Calculated properties

amorphous Si3N4 with 4.3 NH2 and 4.3 NH per nm², reaction N-H* + HfCpCl3 → N-Hf(C5H5)Cl2* + HCl (HfCpCl3 = trichloro(cyclopentadienyl)hafnium) at a full inhibitor layer of acetic acid (bound by AcOH + NH2* → C2H3O2* + NH3; 4.3 per nm²), less one molecule per cell,, 1.16 nm² cell, gas at 10 Pa by transition-state theory on r2SCAN+rVV10 (remark: not checked against measurements; its edge-sharing tetrahedra may be unusually reactive; one patch of a glass that a learned potential made; the slab has a lower form; with estimated vibrations) => common logarithm of the net per-site reaction rate in s⁻¹ at 150 °C, competition from other reactions ignored -8.7, common logarithm of the net per-site reaction rate in s⁻¹ at 250 °C, competition from other reactions ignored -6.0, common logarithm of the net per-site reaction rate in s⁻¹ at 350 °C, competition from other reactions ignored -5.5
α-cristobalite SiO2(101) with 4.9 NH2 per nm², band of the rock of NH2 bonded to Hf and Si (2 modes per cell) at the reacting site after the step N-H* + Hf(NEtMe)4 → N-Hf(NEtMe)3* + HNEtMe, 1.6 nm² cell by r2SCAN+rVV10 (remark: such values missed their lab check in r2SCAN+rVV10; one of several forms of this termination; the product may have lower forms; less sure, as it couples to atoms that were held) => harmonic vibrational frequency of the band's lowest mode 498 cm-1, harmonic wave number of the uppermost mode in the band 520 cm-1
α-Al2O3 (space group R-3c), interstitial Cu, charge +2, spin 1/2, about Ci symmetry, nucleus: Cu with 6 O at 1.93 to 2.06 Å and 2 Al at 2.25 Å, part of the defect and with the most spin by DD-PBE0 on HSE06 geometries (remark: transition-metal guests' couplings missed their lab check; the orbital term is left out, and may be large) => b(⁶³Cu) in A∥ = a + 2b -293 MHz
romarchite (stannous oxide), As replacing Sn by r2SCAN+rVV10 with HSE06 band edges + a hydrogenic model with r2SCAN's band mass (remark: an unsure finite-size correction; this method missed its lab check) => trap level E_t − E_v (+1/0) 0.26 eV, trap depth E_c − E_t (+1/0) 0.01 eV
cubic platinum dialuminide (space group Fm-3m), 0.2 at.% Pt-rich by RPBE + transition-state theory with r2SCAN vibrations (remark: the same calculation in r2SCAN missed its lab check on diffusion in compounds; a lower path may exist) => diffusion activation energy Q of Pt for net transport, not tracer diffusion, at 300 °C 2.35 eV, base-10 logarithm of the net-transport diffusion coefficient of platinum, as distinct from its tracer value, in cm²/s at 100 °C -35.0, base-10 logarithm of the net-transport diffusion coefficient of platinum, as distinct from its tracer value, in cm²/s at 300 °C -23.9, base-10 logarithm of the net-transport diffusion coefficient of platinum, as distinct from its tracer value, in cm²/s at 400 °C -20.9
gas-phase abstraction Ru(cymene)(chd) + H → Ru(cyclo[CH2CHCHCHCHCH])(cymene) + H2, chd: 1,3-cyclohexadiene, cymene: p-cymene by PBE0-D3(BJ)//ωB97X-D3(BJ) (remark: the same calculation in ωB97M-V missed its lab check on activation energies) => enthalpy of activation at 298 K (doublet pathway, from separated reactants) -1.7 kJ mol⁻¹
gas-phase reaction Hf(CH3O)3Cp + cyclo[NHSiH2NHSiH2] → Hf(NHSiH2NHSiH2(cyclo[CHCHCHCHCH]))(CH3O)3, second reactant: a molecular model of a silazane ring of two Si; surface modeled: silicon nitride by ωB97X-D3(BJ) (remark: the new group bends back onto the metal, which a surface may not allow; a structure keeps a stray imaginary mode) => change in entropy from reactants to products at 298 K and 1 bar -170.9 J/(mol K), ΔZPE of reaction 3.7 kJ mol⁻¹
cubic yttrium(III) oxide (space group Ia-3), F replacing O neighboring F replacing O, most stable configuration of each charge state by r2SCAN meta-GGA (remark: the pair may not be bound; not checked against measurements) => minimum principal component of the elastic dipole tensor, charge state +2, Fermi level at the valence band maximum (positive for expansion) 1.4 eV, intermediate principal double-force moment of the defect (elastic dipole, positive = expansive), charge +2, Fermi level at the top of the valence band 3.0 eV, highest elastic dipole principal value for the defect with charge +2, Fermi level at the top of the valence band (expansion positive) 3.3 eV
amorphous InGaZnO4, O atom (bonded to 1 In, 1 Ga and 2 Zn; 3.43 Å from the defect) at an O vacancy holding one H (charge +1; as H on metal; the missing O was bonded to 1 Ga and 3 Zn; nearest metals Zn at 1.8 Å, Zn at 1.9 Å, Zn at 2.6 Å, Ga at 3.0 Å and In at 3.4 Å) by r2SCAN meta-GGA (remark: not checked against measurements; a learned potential made the glass; without the cell's charged background, about 0.2 eV higher per unit of positive charge; with the core hole its sign may differ) => initial-state ΔBE(O 1s) vs. the O mean in the defect-free film 0.73 eV, O 1s binding energy shift in the initial-state approximation, relative to the same atom without the defect 0.02 eV
the aqueous oxidation of the Ge-Si bond of Ge(SiH3)3-SiH3 (a cluster model of SiGe) by HO2⁻, 3 further explicit waters, etchant at 1 mol/L, multistep oxidation by r2SCAN-D4/SMD//B3LYP-D4 (remark: this method missed its lab check; the vibrations don't confirm a saddle; a lower path may exist; ωB97M-V's barriers for Ge and SiGe are far above those from measured etch rates) => ΔG‡(25 °C, largest rise from reactants or any earlier minimum) 34.7 kJ mol⁻¹, log10 of the reaction rate per bond in 1/s from the Eyring equation at 25 °C with 1 M etchant 6.7
the second transition state in the aqueous cleavage of the Ge-H bond of Ge(SiH3)F2-H (a cluster model of SiGe) by HF2⁻, 3 further explicit waters, etchant at 1 mol/L, associative path; at this point: Ge-F forms and 2 H transfers by ωB97M-V/SMD//B3LYP-D4 => Wiberg bond index (WBI) for the Ge-H bond to the departing group 0.87, partial charge on the central Ge from IAO population analysis 1.14 e, q_IAO(leaving H) -0.15 e, Wiberg bond index (WBI) for the incipient Ge–F bond 0.27
the reaction CHNH2* → CNH2* + H* on Al/Rh-terminated RhAl(110) by r2SCAN+rVV10//rev-vdW-DF2 (remark: the same calculation in rev-vdW-DF2 missed its lab check) => E_TS − E_IS, with the adsorbed reactant as initial state 0.63 eV
SiO2 on 4H-SiC(1-100), C atom (bonded to 3 Si at 1.79 Å; 0.0 Å from the defect's centre; 1.2 Å into the 4H-SiC from the interface) at a C dangling bond (backed by three Si) (charge -1; 1.2 Å into the 4H-SiC from the interface) in a stack by HSE06 hybrid DFT (remark: one small model of the interface) => carbon partial atomic charge (IAO scheme, ground state) -1.20 e
adsorbed oxygen atom on a rhodium (211) surface already carrying 1.7 cyclopentadienyl ligands per square nanometer, simulation cell of 1.78 nm² in the surface plane by rev-vdW-DF2 (remark: the search may have missed a lower arrangement of the layer) => q_ads (Bader) -0.74 e, adsorption-induced work function shift Δφ 0.13 eV, top harmonic vibrational frequency of the adsorbed species 539 cm-1
a free-standing (100) film of 6 cation layers cut from antipolar orthorhombic (Pbca) ZrO2, indexed on a 10.1 × 5.3 × 5.1 Å cell, at -1.5% biaxial strain, bare by one-shot HSE06 on r2SCAN+rVV10 orbitals and geometries (remark: not checked against measurements; the k-mesh can miss a band edge) => mean ionization potential (IP) of the top and bottom surfaces 8.12 eV, mean of the top- and bottom-surface EAs 2.75 eV, theoretical band gap (counting any surface states) 5.4 eV
gas-phase ion-pair formation e⁻ + AlH(SiMe3) → AlH⁻ + SiMe3⁺ + e⁻ by ωB97M-V//ωB97X-D3(BJ) (remark: not checked against measurements) => 0 K thermochemical threshold energy 7.38 eV